Computed values

Formula & Theory & Remark & Migration barrier of the pair of substitutional Al and a vacancy on Ir sites (along [1-10]) [eV] & Migration barrier of the pair of substitutional Al and a vacancy on Ir sites (along [33-2]) [eV] \\
\hline
Al diffusion along the Σ11 symmetric tilt grain boundary of fcc Ir with boundary plane (113) and tilt axis [1$\bar{1}$0] & r2SCAN & this method missed its lab check & 1.30 & 2.47 \\